DFT results

formula; space group; system; functional; remark; result
Re on Mo's site beside O on S's site in free-standing monolayer 2H-MoS2; -; -; r2SCAN+rVV10; not checked against measurements; pairing energy (positive if bound) for neutral defects -0.12 eV
vacancy of Hf beside a vacancy of S in free-standing monolayer 1T-HfS2; -; -; r2SCAN+rVV10; not checked against measurements; pairing energy (positive if bound) for neutral defects 3.19 eV
Al1 Pt1; P213; substitutional Pt on the Al sublattice paired with a single Al vacancy; DFT-r2SCAN; not checked against measurements; pairing energy (positive if bound) for Al vacancy and Pt on Al's site 0.33 eV
single O-for-B substitution adjacent to adsorbed atomic hydrogen in a monolayer of hexagonal BN in vacuum; -; -; r2SCAN+rVV10; "the same atoms are lower as another defect; depends on the cell's size; not checked against measurements"; pairing energy (positive if bound) for neutral defects 4.70 eV
Al1 Pd1; P213; substitutional Al on the Pd sublattice paired with a single Pd vacancy; DFT-r2SCAN; not checked against measurements; pairing energy (positive if bound) for Pd vacancy and Al on Pd's site 0.09 eV
substitutional Mo on the W site with an adjacent H adatom in freestanding single-layer 2H-WS2; -; -; DFT-HSE06; not checked against measurements; pairing energy (positive if bound) for neutral defects 0.25 eV
pair of neighboring O vacancies in the same atomic plane of a freestanding SnO monolayer; -; -; r2SCAN+rVV10; not checked against measurements; pairing energy (positive if bound) for neutral defects 0.58 eV
free-standing 2H-MoSe2 monolayer containing Cr_Mo beside V_Se; -; -; rev-vdW-DF2; not checked against measurements; pairing energy (positive if bound) for neutral defects -0.21 eV
Al3 Os2; I4/mmm; substitutional Al on the Os sublattice paired with a single Os vacancy; DFT-PBEsol; "not checked against measurements; uses lower magnetic states in which it wasn't relaxed"; pairing energy (positive if bound) for Os vacancy and Al on Os's site 0.30 eV
double tellurium vacancy on adjacent sites of one atomic plane in suspended monolayer 2H-MoTe2; -; -; DFT-HSE06; not checked against measurements; pairing energy (positive if bound) for neutral defects 0.16 eV
palladium monosilicide (PdSi); Pnma; V_Pd–V_Si complex; DFT-PBEsol; not checked against measurements; pairing energy (positive if bound) for Si vacancy and Pd vacancy 0.11 eV
nickel monoaluminide (NiAl); Pm-3m; vacant aluminum site; RPBE; "not checked against measurements; its lowest form is Ni vacancy plus Ni on Al's site"; pairing energy (positive if bound) for Ni vacancy and Ni on Al's site 0.08 eV
nickel monosilicide (NiSi); Pnma; substitutional Si on the Ni sublattice paired with a single Ni vacancy; RPBE; not checked against measurements; pairing energy (positive if bound) for Ni vacancy and Si on Ni's site 0.25 eV
Al1 Sc1; Pm-3m; V_Sc–V_Al complex; RPBE; not checked against measurements; pairing energy (positive if bound) for Al vacancy and Sc vacancy -0.05 eV
Ir on Pt's site beside a vacancy of S in free-standing monolayer 1T-PtS2; -; -; r2SCAN+rVV10; not checked against measurements; pairing energy (positive if bound) for neutral defects 0.22 eV
W on Se's site beside a vacancy of Se across the layer in free-standing monolayer 2H-WSe2; -; -; DFT-HSE06; not checked against measurements; pairing energy (positive if bound) for neutral defects 0.67 eV
PtAl2; Fm-3m; Al on Pt's site paired with one Pt vacancy; DFT-PBEsol; not checked against measurements; pairing energy (positive if bound) for Pt vacancy and Al on Pt's site -0.04 eV
Al1 Cu1; C2/m; vacant aluminum site, cell with β = 125°; DFT-r2SCAN; "not checked against measurements; its lowest form is Cu vacancy plus Cu on Al's site"; pairing energy (positive if bound) for Cu vacancy and Cu on Al's site -0.03 eV
zirconium monosilicide (ZrSi); Cmcm; substitutional Si on the Zr sublattice paired with a single Zr vacancy; DFT-PBEsol; not checked against measurements; pairing energy (positive if bound) for Zr vacancy and Si on Zr's site 0.18 eV
Al8Mo3; C2/m; Mo on Al's site paired with one Al vacancy, cell with β = 101°; RPBE; not checked against measurements; pairing energy (positive if bound) for Al vacancy and Mo on Al's site 1.16 eV
Al3 Cu2; P-3m1; substitutional Cu on the Al sublattice paired with a single Al vacancy; DFT-r2SCAN; "not checked against measurements; its lowest form is Cu vacancy plus 2 × Cu on Al's site"; pairing energy (positive if bound) for Cu vacancy and 2 × Cu on Al's site 0.25 eV
ditantalum silicide (Ta2Si); I4/mcm; substitutional Si on the Ta sublattice paired with a single Ta vacancy; DFT-r2SCAN; not checked against measurements; pairing energy (positive if bound) for Ta vacancy and Si on Ta's site 0.74 eV
AuAl2; Fm-3m; Al on Au's site paired with one Au vacancy; DFT-r2SCAN; not checked against measurements; pairing energy (positive if bound) for Au vacancy and Al on Au's site 0.05 eV
Mo3Si; Pm-3n; Si on Mo's site paired with one Mo vacancy; DFT-r2SCAN; not checked against measurements; pairing energy (positive if bound) for Mo vacancy and Si on Mo's site 0.17 eV